| Crystal | Space group | Case | Functional | Remark | Result |
|---|---|---|---|---|---|
| EuGe2-type BaSi2 | - | - | HISS | - | lowest optical phonon at the zone centre (negative if imaginary) 141.1 cm⁻¹ |
| O6Sc2Sr3 | I4/mmm, #139 | +2.4% biaxial strain in the (001) plane | HSE06 hybrid DFT | - | computed band gap 4.13 eV |
| Ca2LaN2 | R-3m | - | r2SCAN+D3(BJ) | - | lowest optical phonon at the zone centre (negative if imaginary) 54.79 cm⁻¹ |
| BaCd2 | P6/mmm, #191 | - | DFT-LDA | - | density of states within about 0.2 eV of the Fermi level 0.650 states/eV per atom; shear modulus (Hill average) 9.76 GPa; Young's modulus (Hill average) 25.75 GPa; elastic constant C11 85.39 GPa; elastic constant C12 37.85 GPa; elastic constant C13 31.54 GPa |
| CdGa2Nb | P4/mmm, #123 | - | HSE06 hybrid DFT | - | computed band gap 0.00 eV |
| MoN2 | P-6m2 | at 5 GPa | HSE06 hybrid DFT | - | computed smallest direct gap 1.821 eV |
| FLaSe | P4/nmm, #129 | on the lattice of YSeF | r2SCAN meta-GGA | doubtful | static permittivity 12.6 |
| Li2O2Sr | I4_1/amd, #141 | - | DFT (PBEsol) | without LO-TO splitting | top optical phonon 754 cm-1 |
| AgAlSiO4 | I-4 | - | MACE-MPA-0 (machine-learned potential) | - | lowest optical phonon at the zone centre (negative if imaginary) 55.61 cm⁻¹ |
| BrCl3Se2Sr4 | Cm, #8 | - | DFT (PBEsol) | - | volume 30.2 Å³/atom |
| Ru5V | Cmmm, #65 | on the lattice of VNi5 | HSE06 hybrid DFT | - | computed band gap 0.00 eV |
| Sc8Zr2ZnIn | I4/mmm | - | HSEsol | - | computed band gap 0.00 eV |